Computed values

Task: estimate the r2SCAN result for La3ZnSi3 (Imm2).
Answer: ρ 5.48 g/cm3, energy relative to competing phases 17 meV/atom, energy of cohesion 4.65 eV atom⁻¹ and electronic density of states at the Fermi level N(EF) 0.43 per eV per atom

Q: What does r2SCAN give for a (110) slab of Sc8Te (I4/mmm)?
A: The r²SCAN adsorption energy E_ads of molecularly adsorbed NH3 is -0.98 eV.

Task: estimate the HSE06 result for Po(NS)(NS2)7(AsF6)8 (Cm).
Answer: calculated energy gap 1.60 eV

Q: What does r2SCAN give for SrLu2O4 (Cmcm)?
A: The ΔEf is -3.59 eV atom⁻¹.

Q: What does r2SCAN give for YFe5B2 (Immm)?
A: The net spin moment is 1.33 Bohr magnetons per atom.

Q: What does r²SCAN+rVV10 give for the (331) surface of In3AlP4 (P-43m) (remark: may be polar)?
A: The surface energy is 1.12 J/m^2.

Task: estimate the RPBE result for a (10-11) slab of epsilon-TiO.
Answer: adsorption energy of atomic hydrogen at the GGA-RPBE level -0.755 eV

Q: What does HSE06 give for Zn2VO4 (Imma)?
A: The largest atom-resolved magnetic moment is 0.78 Bohr magnetons, the μ0M is 0.00 T and the energy of the lowest non-ferromagnetic order relative to the ferromagnetic state is -7 meV per magnetic atom.

Q: What does r²SCAN+rVV10 give for CoSn8 (P-62m)?
A: The G is 11 GPa and the modulus of elasticity is 30 GPa.

Q: What does r2SCAN give for La2Mo2C3 (C2/m)?
A: The K0 is 134 GPa.

Q: What does r2SCAN give for a (20-1) slab of Cu2RhO5 (C2/c)?
A: The surface energy is 1.03 J/m^2.

Task: estimate the r²SCAN+U result for In3VO7 (Cmcm).
Answer: ΔEf -2.02 eV atom⁻¹

Task: estimate the the study of doping limits (r²SCAN+rVV10, against HSE06's band edges) result for Mg2HgCdSe4 (I-42m).
Answer: depth of the n-type pinning level below the bottom of the conduction band -0.17 eV and lowest Fermi level attainable by p-type doping, referenced to the VBM 0.22 eV

Q: What does r2SCAN give for SrIn (Cmcm)?
A: The K0 is 29 GPa.

Task: estimate the RPBE result for the (101) surface of CaIrSn (Pnma) (slab: large).
Answer: CO adsorption energy using the revised PBE functional of Hammer, Hansen and Nørskov -2.17 eV

Task: estimate the r2SCAN result for a (100) slab of Ag4(SO4)Te (P213).
Answer: E_vac − E_VBM 6.20 eV